Task: estimate the DFT-r2SCAN result for an O atom (bonded to 2 Ga and 2 Zn at 1.86 to 2.11 Å) in a-Ga-Zn-O (cation ratio Ga:Zn = 2:1) (quenched structure 2, no defects) (remark: such values missed their lab check; a learned potential made the glass).
Answer: electric quadrupole coupling constant C_Q of the O-17 nucleus 3.51 MHz and quadrupolar asymmetry 0.43

Task: estimate the LAK on r²SCAN geometries result for an O atom (bonded to 1 In and 3 Ga at 1.95 to 2.19 Å) in a-In-Ga-O (cation ratio In:Ga = 1:5) (quenched structure 1, no defects) (remark: such values missed their lab check; a learned potential made the glass).
Answer: electric quadrupole coupling constant C_Q of the O-17 nucleus 1.84 MHz

Q: What does DFT-r2SCAN give for an O atom (bonded to 2 In and 2 Zn; 3.82 Å from the defect) at interstitial H (charge +1; as a hydroxyl; nearest metals Zn at 2.4 Å, In at 2.5 Å, Zn at 2.5 Å, In at 2.6 Å and In at 2.6 Å) in amorphous In-Ga-Zn oxide (In:Ga:Zn = 4:2:3) (remark: such values missed their lab check; a learned potential made the glass)?
A: The electric quadrupole coupling constant C_Q of the O-17 nucleus is 2.31 MHz and the quadrupolar asymmetry is 0.52.

Q: What does LAK on r²SCAN geometries give for an O atom (bonded to 2 In and 2 Zn at 1.99 to 2.24 Å) in a-In-Zn-O (cation ratio In:Zn = 1:1) (quenched structure 2, no defects) (remark: such values missed their lab check; a learned potential made the glass)?
A: The electric quadrupole coupling constant C_Q of the O-17 nucleus is -1.39 MHz.